Calculated properties

hybrid DFT (HSE06) gives O vacancy near the amorphous ZrO2/amorphous Al2O3 interface (site in the amorphous ZrO2 film, 5.4 Å off interface 1, CN = 3 (Zr)) (remark: one site in one model; a metastable level; this method missed its lab check) an ε(+1/0) − E_VBM, a-ZrO2 of 4.01 eV, a trap level (+1/0) below E_C of a-ZrO2 of 1.05 eV, an ε(+1/0) − E_VBM, a-Al2O3 of 4.03 eV and a trap level (+1/0) below E_C of a-Al2O3 of 1.40 eV.
hybrid DFT (HSE06) gives O vacancy near the amorphous ZrO2/amorphous SiO2 interface (site in the amorphous ZrO2 film, 2.7 Å off interface 1, CN = 3 (Zr)) (remark: one site in one model; the glass itself may hold the carrier; includes a wider rearrangement of the stack; not converged with the cell's size; a lower structure may be missing; this method missed its lab check) an ε(+2/+1) − E_VBM, a-ZrO2 of 4.42 eV, a trap level (+2/+1) below E_C of a-ZrO2 of 0.64 eV, an ε(+2/+1) − E_VBM, a-SiO2 of 5.15 eV and a trap level (+2/+1) below E_C of a-SiO2 of 2.32 eV.